Mn at a Mo site of the coincidence interface joining the (110) face of tetragonal MoSi₂ to the (0001) face of β-Si₃N₄, substituting for Mo 1.1 Å from the interface plane, one solute atom per 0.53 nm², matched at 3:1 surface cells, rotated by 29.9°, Si3N4 strained by 3.1% and 2.8%
functional: DFT-r2SCAN
remark: not checked against measurements; an idealized interface, with no sites tried inside the Si3N4
segregation energy from a substitutional site in bulk MoSi2 (negative if bound): -1.11 eV

alpha-quartz SiO₂, carbon on the silicon site complexed with an interstitial hydrogen atom (C_Si–Hᵢ), net spin 0 μB at charge +1 and 1 μB at charge 0, in a metastable form at charge +1
functional: DFT-r2SCAN
remark: it has rearranged away from the named sites; one charge is never the lowest (negative U); one vibration describes it poorly; such values missed their lab check
Huang Rhys factor (charge +1, from the geometry of charge 0): 35
effective phonon energy (charge +1, along the +1/0 configuration coordinate): 72 meV
Huang Rhys factor (charge 0, from the geometry of charge +1): 24
effective phonon energy (charge 0, along the +1/0 configuration coordinate): 77 meV
emission width at 0 K (hole capture at charge 0): 0.84 eV

unsupported (010) nanosheet comprising 4 cationic layers of orthorhombic Pca21-Hf₀.₅Zr₀.₅O₂, polar axis c, Hf and Zr in alternate planes, with 2 H2O taken up on each face per 27 Å² cell
functional: r²SCAN+rVV10
remark: not checked against measurements
surface stress along the cell's 5.06 Å edge (positive if tensile): -1.18 N/m
surface stress perpendicular to the cell's 5.06 Å edge (positive if tensile): -1.64 N/m
magnitude of the shear surface stress along the cell's 5.06 Å edge: 0.13 N/m

AlH₂ on Al/Cu-terminated η2-CuAl(001) (axis setting b < c < a)
functional: rev-vdW-DF2
remark: this method missed its lab check
formation energy (against Al(s) and H2(g)): -0.49 eV